First-principles data

1. Y3Ni [Cmcm]: r²SCAN cell volume per atom 27.0 Å³/atom
2. Cu5Al7 [Amm2]: r²SCAN cell volume per atom 13.7 Å³/atom
3. cubic AgCuPbY [No. 216]: LDA cell volume per atom 19.3 Å³/atom
4. tetragonal GeHf2O8Si [No. 115], +1.5% biaxial strain parallel to (001): PET-MAD-S 1.6+D3(BJ) (machine-learned potential) cell volume per atom 11.9 Å³/atom